Calculated properties

With r2SCAN+rVV10, we obtain for the 180° domain wall on (10-10) in wurtzite ZnO (the zigzag inversion boundary IDB*, at -3% biaxial strain across the polar axis) an avg. Zn bond length, mid-domain of 1.948 Å, a d_mean(Zn) at the domain wall of 1.943 Å and a mean bond length about Zn atoms at the energy maximum along the wall-migration path of 1.936 Å.

Calculations on perovskite SrTiO₃:Zn,La (1 Zn_Ti + 2 La_Sr per 4 f.u.) (minimum-energy configuration among those examined, symmetry P1, at zero applied stress) with r2SCAN+rVV10 (remark: not checked against measurements) yield an average Zn bond length of 2.065 Å, a minimum Zn bond distance d_min of 2.041 Å, an effective coordination number of Zn of 6, a largest deviation of Zn from its ideal lattice site of 0.07 Å and a largest deviation of O from its ideal lattice site of 0.38 Å.

Calculations on the (314̄0)-oriented 180° domain wall in ZnS with the wurtzite structure (an IDB* broken by a kink at every 3.5 cells, which steps forward by shifting these kinks along, with both directions across the polar axis strained by +2%) with r2SCAN+rVV10 yield an avg. Zn bond length, mid-domain of 2.348 Å, a d_mean(Zn) at the domain wall of 2.348 Å and a mean bond length about Zn atoms at the energy maximum along the wall-migration path of 2.345 Å.

With r2SCAN+rVV10, we obtain for the (112̄0)-oriented 180° domain wall in Zn₀.₈₃₃Cd₀.₁₆₇O with the wurtzite structure (armchair polarity-inversion boundary, single sample of random alloy occupancy over 240 sites) an avg. Zn bond length, mid-domain of 1.972 Å, an avg. Cd bond length, mid-domain of 2.169 Å, a d_mean(Zn) at the domain wall of 1.971 Å and a d_mean(Cd) at the domain wall of 2.167 Å.